With r2SCAN ΔSCF on r2SCAN+rVV10 geometries, we obtain for a C atom (in a molecule with no bond to the surface; bonded to H and 2 C) of intact adsorbed hexafluoroacetylacetone (enol) on α-cristobalite SiO2(101) with 4.9 single silanols per nm² (coverage 0.61 per nm²) (remark: its lab check passed, but had no case like this) a C 1s core-level binding energy (CLBE, from the surface's pre-adsorption vacuum level, aligned to one measured peak) of 291.76 eV.